At the r²SCAN level, NaVO2 (R-3m, no. 166) shows a crystallographic density D_x of 4.27 g/cm^3 and a formation energy with respect to competing phases of -45 meV atom⁻¹.
According to HSE, MgMo2O7 (P21/c) has a calculated E_g^dir of 5.31 eV, a crystallographic density D_x of 3.35 g/cm^3 and a formation energy with respect to competing phases of 8 meV atom⁻¹.